| Crystal | Space group | Case | Method | Remark | Result | measured |
|---|---|---|---|---|---|---|
| monoclinic Bi₂O₃ | - | [100] axis strained uniaxially by +2% | HSE06 | - | computed smallest direct gap 3.558 eV | unstrained Bi2O3 (β, tetragonal, P-421c): band gap 2.58 eV |
| cubic Mg₆SnO₈ | Fm-3m, No. 225 | biaxially strained by -1.5% in the (001) plane | LAK | doubtful | hole mass (harmonic mean over directions) 1.480 m_e | - |
| tetragonal Au₄Sn | I4/m, No. 87 | - | HISS+SOC | - | volume 18.2 Å³/atom | - |
| BeOsSi | I4mm | - | mBJ | - | computed band gap 0.58 eV | - |
| ScIr2Al | Fm-3m | on the lattice of ScIr2Cd | r2SCAN | - | mean distance to the nearest neighbour 2.785 Å; mean distance from the Al site to its 8 nearest neighbours 2.785 Å | - |
| tetragonal Ag₂NiAu | P4/mmm, No. 123 | - | r2SCAN | - | lattice constant a 2.828 Å; lattice constant c 7.778 Å; density 12.59 g/cm³; mean distance to the nearest neighbour 2.699 Å; shortest distance from Ag to its first shell of neighbours 2.656 Å; longest distance from Ag to its first shell of neighbours 2.929 Å | - |
| hexagonal Sc₂Mn₃Fe | P6₃/mmc, No. 194 | - | SevenNet-l3i5 (machine-learned potential) | - | bulk modulus 144 GPa | - |
| rhombohedral Ga₃AsTe₃ | R3m, No. 160 | - | r2SCAN | doubtful: it relaxed to a cell whose proportions differ from the given one's by over 8% | density of states within about 0.2 eV of the Fermi level 0.041 states/eV per atom | - |
| orthorhombic CoNi₅ | Cmmm, No. 65 | - | TM | - | magnetic moment 0.84 μB/atom | - |
| K4HClBr2 | P2/m | - | r2SCAN | - | shear modulus (Hill average) 9.10 GPa; Young's modulus (Hill average) 22.92 GPa; Poisson's ratio (Hill average) 0.260; longitudinal speed of sound in a polycrystal 3.498 km/s; transverse speed of sound in a polycrystal 1.994 km/s | - |
| rhombohedral Na₂InBiI₆ | R3, No. 146 | biaxially strained by -0.5% in the (0001) plane | LDA | doubtful | electron effective mass 0.58 m_e | - |
| orthorhombic AgCNS | - | biaxially strained by +3% in the (001) plane | r2SCAN | - | longest distance from S to its first shell of neighbours 1.647 Å; strain normal to the (001) plane -3.871 % | - |
| trigonal Co₂ScO₆ | P-31m, No. 162 | lattice fixed to that of Co₂BiO₆ | PBEsol+DMFT | - | largest lasting moment of a d shell in the paramagnet 1.170 μB; largest instantaneous moment of a d shell 1.801 μB; mass enhancement of the quasiparticles 2.465 | - |
| rhombohedral Ca₄HgPb₂ | R-3m, No. 166 | - | HSE06 | doubtful: the gap is so narrow that the bands may be crossed or inverted | computed smallest direct gap 0.420 eV | - |
| monoclinic C₆Cl₄S₄ | P2₁/c, No. 14 | - | rVV10 | without LO-TO splitting | highest zone-center phonon 1546 cm-1 | - |
| monoclinic InGeBi | Cm, No. 8 | - | r2SCAN | - | formation energy 0.18 eV/atom | - |
| tetragonal YFeC₂ | P4/nmm, No. 129 | - | PBEsol | - | density 6.286 g/cm³; mean distance to the nearest neighbour 1.827 Å; lattice constant a 3.474 Å; lattice constant c 7.388 Å; mean distance from the Y site to its 5 nearest neighbours 2.446 Å | - |
| hexagonal KBe₃MnF₉ | P-6c2, No. 188 | - | PBE+U | - | largest spin moment on one atom 4.690 μB | - |
| tetragonal LuCoGa₅ | P4/mmm, No. 123 | - | BLYP | - | density of states within about 0.2 eV of the Fermi level 0.290 states/eV per atom | - |
| tetragonal Ir₈Fe | I4/mmm, No. 139 | - | PBEsol | - | density of states within about 0.2 eV of the Fermi level 0.929 states/eV per atom; spin polarisation near the Fermi level 7.98 %; shear modulus (Hill average) 226.9 GPa; Young's modulus (Hill average) 561.1 GPa; elastic constant C11 685.0 GPa; elastic constant C12 143.8 GPa | - |
| rhombohedral ZrV₂CrC₄ | R3m, No. 160 | - | EV93 | - | density of states within about 0.2 eV of the Fermi level 0.484 states/eV per atom; spin polarisation near the Fermi level 11.09 %; largest spin moment on one atom 1.660 μB | - |
| AmOI | - | sheet | r2SCAN | - | magnetic moment 2.00 μB/atom | - |
| monoclinic Li₂RuO₃ | C2/c, No. 15 | ordering with C2 symmetry, 56% of pairs unlike | MACE-MPA-0 (machine-learned potential) | - | bulk modulus 96 GPa | - |
| CsSrBr3 | P4/mbm | - | r2SCAN | - | density 3.703 g/cm³; mean distance to the nearest neighbour 3.159 Å; lattice constant a 8.245 Å; lattice constant c 6.072 Å; mean distance from the Sr site to its 6 nearest neighbours 3.021 Å | - |